Simulation summary

The reaction Mo(cht)(CO)3 → Mo(cht)(CO)2* + CO* (Mo(cht)(CO)3 = tricarbonyl(cycloheptatriene)molybdenum) at a full inhibitor layer of butanethiol (bound by BuSH → C4H9S* + ½ H2; 5.9 per nm²), less one molecule per cell, on bare Mo(110) slab (1.54 nm² cell, gas at 10 Pa) was studied in transition-state theory on rev-vdW-DF2//r2SCAN+rVV10 (remark: not checked against measurements; a higher saddle may lie on the way; a spectator ligand has slipped on or left its metal; from a constrained structure, not a true saddle; other bonds change too; the inhibitors move aside, over an unknown barrier; the top may be a constrained point on the way into the layer; with estimated vibrations), where its log10(r_net / s⁻¹) per site at 150 °C, competing reactions neglected equals -26.4, its log10(r_net / s⁻¹) per site at 250 °C, competing reactions neglected equals -22.1 and its log10(r_net / s⁻¹) per site at 350 °C, competing reactions neglected equals -19.1.

The reaction GaMe3 → GaMe2* + Me* (GaMe3 = trimethylgallium) on OH-terminated amorphous HfO2 (6.7 OH nm⁻²) (1.19 nm² cell, gas at 10 Pa) was studied in transition-state theory on optB88-vdW//r2SCAN+rVV10 (remark: r2SCAN+rVV10 missed its lab check on sticking probabilities; one patch of a glass that a learned potential made; the product can fall back, so it assumes a further step that takes 1 s; with estimated vibrations), where its log10(r_net / s⁻¹) per site at 150 °C, competing reactions neglected equals -6.1, its log10(r_net / s⁻¹) per site at 250 °C, competing reactions neglected equals -7.8, its log10(r_net / s⁻¹) per site at 350 °C, competing reactions neglected equals -8.9 and its log10(r_net / s⁻¹) per site at 450 °C, competing reactions neglected equals -9.8.

Within transition-state theory on rev-vdW-DF2//r2SCAN+rVV10, the reaction HfCp2Cl2 → Hf(C5H5)2Cl* + Cl* (HfCp2Cl2 = dichlorobis(cyclopentadienyl)hafnium) at a full inhibitor layer of acetic acid (bound by AcOH → C2H3O2* + ½ H2; 7.4 per nm²) on bare W(110) slab (1.48 nm² cell, gas at 10 Pa) (remark: not checked against measurements; from a constrained structure, not a true saddle; the final products' energy is unknown; with estimated vibrations) is found to have a log10(r_net / s⁻¹) per site at 150 °C, competing reactions neglected of -73.1, a log10(r_net / s⁻¹) per site at 250 °C, competing reactions neglected of -59.5 and a log10(r_net / s⁻¹) per site at 350 °C, competing reactions neglected of -50.2.

The reaction [C4H10O3Si]H* + MoO2Cl2 → [C4H10O3Si]MoO2Cl* + HCl at a full inhibitor layer of butyltrihydroxysilane (bound by Si(nBu)(OH)3 + OH* → SiC4H11O3* + H2O; 3.6 per nm²), less one molecule per cell, on OH-terminated amorphous Al2O3 (7.2 OH nm⁻²) (1.11 nm² cell, gas at 10 Pa) was studied in transition-state theory on r2SCAN+rVV10 (remark: not checked against measurements; an unconfirmed saddle; one patch of a glass that a learned potential made; the reference layer relaxed to a lower form; the separated products may be too high; the slab has a lower form; with estimated vibrations), where its log10(r_net / s⁻¹) per site at 250 °C, competing reactions neglected equals -1.2, its log10(r_net / s⁻¹) per site at 400 °C, competing reactions neglected equals -1.0 and its log10(r_net / s⁻¹) per site at 550 °C, competing reactions neglected equals -0.8.

The reaction Hf(MeCp)2Me2 → C14H19Hf* + H* (by C-H scission; Hf(MeCp)2Me2 = dimethylbis(methylcyclopentadienyl)hafnium) on bare Pt(111) slab (1.07 nm² cell, gas at 10 Pa) was studied in transition-state theory on rev-vdW-DF2//r2SCAN+rVV10 (remark: this method missed its lab check on sticking probabilities; a lower path may exist; a lower, reacted state exists; assumes that the H is carried off; its electronic state is in doubt; with estimated vibrations), where its log10(r_net / s⁻¹) per site at 150 °C, competing reactions neglected equals 4.1, its log10(r_net / s⁻¹) per site at 250 °C, competing reactions neglected equals 4.1, its log10(r_net / s⁻¹) per site at 350 °C, competing reactions neglected equals 4.0 and its log10(r_net / s⁻¹) per site at 450 °C, competing reactions neglected equals 4.0.

The reaction Hf(NMe2)4 → C8H23HfN4* + H* (by C-H scission; Hf(NMe2)4 = tetrakis(dimethylamido)hafnium) at a full inhibitor layer of pyridine (bound by pyridine → C5H4N* + H*; 3.8 per nm²), less one molecule per cell, on clean (001) surface of C54-TiSi2 (1.57 nm² cell, gas at 10 Pa) was studied in transition-state theory on optB88-vdW//r2SCAN+rVV10 (remark: not checked against measurements; assumes that the H is carried off; from a constrained structure, not a true saddle; its electronic state is in doubt; the slab has a lower form; with estimated vibrations), where its log10(r_net / s⁻¹) per site at 150 °C, competing reactions neglected equals -15.5, its log10(r_net / s⁻¹) per site at 250 °C, competing reactions neglected equals -13.9 and its log10(r_net / s⁻¹) per site at 350 °C, competing reactions neglected equals -12.8.

The reaction toluidine → C7H8N* + H* (by N-H scission, opening one of the surface's Si-O bonds; toluidine = p-toluidine) on methylated amorphous SiO2 (a model of SiOCH), with 2.8 Si-CH3 and 1.4 OH per nm² (1.45 nm² cell, gas at 10 Pa) was studied in transition-state theory on optB88-vdW//r2SCAN+rVV10 (remark: r2SCAN+rVV10 missed its lab check on sticking probabilities; one patch of a glass that a learned potential made; the product can fall back, so it assumes a further step that takes 1 s; the slab may have a lower form; with estimated vibrations), where its log10(r_net / s⁻¹) per site at 150 °C, competing reactions neglected equals -18.0, its log10(r_net / s⁻¹) per site at 250 °C, competing reactions neglected equals -17.3, its log10(r_net / s⁻¹) per site at 350 °C, competing reactions neglected equals -17.0 and its log10(r_net / s⁻¹) per site at 450 °C, competing reactions neglected equals -16.7.

The reaction [C4H9S]* + HfCp2Cl2 → Cl* + [C4H9S]Hf(C5H5)2Cl (HfCp2Cl2 = dichlorobis(cyclopentadienyl)hafnium) at a full inhibitor layer of butanethiol (bound by BuSH → C4H9S* + ½ H2; 5.7 per nm²) on bare Ru(0001) slab (1.57 nm² cell, gas at 10 Pa) was studied in transition-state theory on r2SCAN+rVV10 (remark: not checked against measurements; from a constrained structure, not a true saddle; the final products' energy is unknown; with estimated vibrations), where its log10(r_net / s⁻¹) per site at 150 °C, competing reactions neglected equals -85.8, its log10(r_net / s⁻¹) per site at 250 °C, competing reactions neglected equals -69.8 and its log10(r_net / s⁻¹) per site at 350 °C, competing reactions neglected equals -58.9.

Within transition-state theory on ωB97M-V//r2SCAN+rVV10, the reaction N-H* + ZrCl4 → N-ZrCl3* + HCl on amorphous Si3N4 with 4.3 NH2 and 4.3 NH per nm² (1.16 nm² cell, gas at 10 Pa) (remark: r2SCAN+rVV10 missed its lab check on sticking probabilities; an unconfirmed saddle; its edge-sharing tetrahedra may be unusually reactive; one patch of a glass that a learned potential made; the slab has a lower form; with estimated vibrations) is found to have a log10(r_net / s⁻¹) per site at 150 °C, competing reactions neglected of -2.6, a log10(r_net / s⁻¹) per site at 250 °C, competing reactions neglected of 0.3, a log10(r_net / s⁻¹) per site at 350 °C, competing reactions neglected of 2.3 and a log10(r_net / s⁻¹) per site at 450 °C, competing reactions neglected of 3.5.

The reaction MoCl5 → MoCl4* + Cl* at a full inhibitor layer of butylphosphonic acid (bound by BuPO3H2 + OH* → PC4H10O3* + H2O; 1.4 per nm²) on amorphous WO3 with 4.1 OH per nm² (a model of tungsten's native oxide) (1.46 nm² cell, gas at 10 Pa) was studied in transition-state theory on r2SCAN+rVV10 (remark: not checked against measurements; from a constrained structure, not a true saddle; in the adsorbed product the ligand only bridges to the surface; one patch of a glass that a learned potential made; the product can fall back, so it assumes a further step that takes 1 s; with estimated vibrations), where its log10(r_net / s⁻¹) per site at 250 °C, competing reactions neglected equals -7.4, its log10(r_net / s⁻¹) per site at 400 °C, competing reactions neglected equals -8.7 and its log10(r_net / s⁻¹) per site at 550 °C, competing reactions neglected equals -9.6.

Within transition-state theory on rev-vdW-DF2//r2SCAN+rVV10, the reaction C6H11O* + H2 → C6H12O + H* at a full inhibitor layer of 3-hexyne (bound by hexyne + H* → C6H11*; 3.0 per nm²) on hydroxylated monoclinic ZrO2(-111), with 4.5 bridging OH per nm² (1.33 nm² cell, gas at 10 Pa) (remark: r2SCAN+rVV10 missed its lab check on layers' densities and losses; a higher saddle may lie on the way) is found to have a log10(r_net / s⁻¹) per site at 150 °C, competing reactions neglected of -14.7, a log10(r_net / s⁻¹) per site at 250 °C, competing reactions neglected of -10.6, a log10(r_net / s⁻¹) per site at 350 °C, competing reactions neglected of -8.4 and a log10(r_net / s⁻¹) per site at 450 °C, competing reactions neglected of -7.0.

Within transition-state theory on optB88-vdW//r2SCAN+rVV10, the reaction N-H* + Mo(NtBu)2(NMe2)2 → N-Mo(NtBu)2(NMe2)* + HNMe2 (Mo(NtBu)2(NMe2)2 = bis(tert-butylimido)bis(dimethylamido)molybdenum) on AlN(0001), with NH2 on three in four of the top Al atoms and NH3 on the rest (1.00 nm² cell, gas at 10 Pa) (remark: r2SCAN+rVV10 missed its lab check on sticking probabilities; a lower path may exist; crowded by its periodic images; the polar slab has an unscreened field) is found to have a log10(r_net / s⁻¹) per site at 150 °C, competing reactions neglected of -7.5, a log10(r_net / s⁻¹) per site at 250 °C, competing reactions neglected of -7.0, a log10(r_net / s⁻¹) per site at 350 °C, competing reactions neglected of -6.8 and a log10(r_net / s⁻¹) per site at 450 °C, competing reactions neglected of -6.7.

The reaction O-[C3H9Si]* + MoO2Cl2 → O-MoO2Cl* + [C3H9Si]Cl at a full inhibitor layer of (dimethylamino)trimethylsilane (bound by SiMe3(NMe2) + H* → SiC3H9* + C2H7N; 3.4 per nm²), less one molecule per cell, on OH-terminated amorphous InGaZnO4 (6.9 OH nm⁻²) (1.16 nm² cell, gas at 10 Pa) was studied in transition-state theory on ωB97M-V//r2SCAN+rVV10 (remark: not checked against measurements; an unconfirmed saddle; one patch of a glass that a learned potential made; other bonds change too; the slab has a lower form; with estimated vibrations), where its log10(r_net / s⁻¹) per site at 250 °C, competing reactions neglected equals -6.1, its log10(r_net / s⁻¹) per site at 400 °C, competing reactions neglected equals -4.7 and its log10(r_net / s⁻¹) per site at 550 °C, competing reactions neglected equals -3.8.

Within transition-state theory on rev-vdW-DF2//r2SCAN+rVV10, the reaction Hf(NO3)4 → HfN3O9* + NO3* (in which further bonds part too) on bare TiN(100) (1.16 nm² cell, gas at 10 Pa) (remark: this method missed its lab check on sticking probabilities; a lower, reacted state exists; an upper limit; no saddle was found; other bonds change too; the adsorbed molecule has a nearly broken bond) is found to have a log10(r_net / s⁻¹) per site at 150 °C, competing reactions neglected of 4.1, a log10(r_net / s⁻¹) per site at 250 °C, competing reactions neglected of 4.0, a log10(r_net / s⁻¹) per site at 350 °C, competing reactions neglected of 4.0 and a log10(r_net / s⁻¹) per site at 450 °C, competing reactions neglected of 4.0.

Within transition-state theory on rev-vdW-DF2//r2SCAN+rVV10, the reaction AlMe2(OiPr) → AlMe(OiPr)* + Me* (AlMe2(OiPr) = isopropoxodimethylaluminium) at a full inhibitor layer of acetylacetone (enol) (bound by Hacac → C5H7O2* + ½ H2; 2.7 per nm²) on bare Cu(111) slab (1.48 nm² cell, gas at 10 Pa) (remark: not checked against measurements; from a constrained structure, not a true saddle; the inhibitors move aside, over an unknown barrier; the product can fall back, so it assumes a further step that takes 1 s; the top may be a constrained point on the way into the layer; with estimated vibrations) is found to have a log10(r_net / s⁻¹) per site at 150 °C, competing reactions neglected of -3.3, a log10(r_net / s⁻¹) per site at 250 °C, competing reactions neglected of -4.4 and a log10(r_net / s⁻¹) per site at 350 °C, competing reactions neglected of -6.0.

Within transition-state theory on optB88-vdW//r2SCAN+rVV10, the reaction AlMe3 → C3H8Al* + H* (by C-H scission; AlMe3 = trimethylaluminium) on Cu2O(100) with 5.6 bridging OH per nm² (a model of copper's native oxide) (1.43 nm² cell, gas at 10 Pa) (remark: r2SCAN+rVV10 missed its lab check on sticking probabilities; a by-product's leaving isn't counted; a lower path may exist; the product can fall back, so it assumes a further step that takes 1 s; with estimated vibrations) is found to have a log10(r_net / s⁻¹) per site at 150 °C, competing reactions neglected of -5.9, a log10(r_net / s⁻¹) per site at 250 °C, competing reactions neglected of -6.6, a log10(r_net / s⁻¹) per site at 350 °C, competing reactions neglected of -7.8 and a log10(r_net / s⁻¹) per site at 450 °C, competing reactions neglected of -8.7.

Within transition-state theory on rev-vdW-DF2//r2SCAN+rVV10, the reaction [C4H9S]* + MoO2Cl2 → Cl* + [C4H9S]MoO2Cl at a full inhibitor layer of butanethiol (bound by BuSH → C4H9S* + ½ H2; 6.1 per nm²) on bare Co(0001) slab (1.47 nm² cell, gas at 10 Pa) (remark: not checked against measurements; from a constrained structure, not a true saddle; the separated products may be too high; the top may be a constrained point on the way into the layer; with estimated vibrations) is found to have a log10(r_net / s⁻¹) per site at 250 °C, competing reactions neglected of -24.6, a log10(r_net / s⁻¹) per site at 400 °C, competing reactions neglected of -19.3 and a log10(r_net / s⁻¹) per site at 550 °C, competing reactions neglected of -15.8.

The reaction MoCl5 → MoCl4* + Cl* at a full inhibitor layer of aniline (bound by aniline → C6H6N* + H*; 2.7 per nm²) on clean NiSi(010) (Pnma setting, b the shortest axis) (1.13 nm² cell, gas at 10 Pa) was studied in transition-state theory on rev-vdW-DF2//r2SCAN+rVV10 (remark: not checked against measurements; an unconfirmed saddle; the product can fall back, so it assumes a further step that takes 1 s; the slab has a lower form; with estimated vibrations), where its log10(r_net / s⁻¹) per site at 250 °C, competing reactions neglected equals 1.4, its log10(r_net / s⁻¹) per site at 400 °C, competing reactions neglected equals 1.0 and its log10(r_net / s⁻¹) per site at 550 °C, competing reactions neglected equals -1.0.